compound & system & method & remark & C_Q(¹⁷O) [MHz] \\
\hline
melt-quenched amorphous InGaZnO4 (quench rate 3 K/ps) & O atom (bonded to 1 In, 1 Ga and 1 Zn; 2.03 Å from the defect) at interstitial H (charge +1; as a hydroxyl; nearest metals Zn at 2.4 Å, Zn at 2.5 Å, In at 2.7 Å, Ga at 2.7 Å and Zn at 2.8 Å) & HSE06 on r²SCAN geometries & such values missed their lab check; a learned potential made the glass; includes a lasting rearrangement of the glass & 5.46 \\